Calculated properties

| Crystal | System | Functional | Remark | Initial-state Hf 4f binding-energy shift from the perfect crystal (one atom 3.7 Å from the defect's centre) [eV] | Initial-state Hf 4f binding-energy shift from the perfect crystal (one atom 4.3 Å from the defect's centre) [eV] | Initial-state Hf 4f binding-energy shift from the perfect crystal (one atom 4.5 Å from the defect's centre) [eV] | Initial-state Hf 4f binding-energy shift from the perfect crystal (one atom 4.9 Å from the defect's centre) [eV] |
|---|---|---|---|---|---|---|---|
| monoclinic hafnium(IV) oxide | Si–In defect pair (SiHf–InHf), in the q = -1 charge state | DFT-r2SCAN | such values missed their lab check, which had only other elements | -0.48 | -0.40 | -0.24 | -0.52 |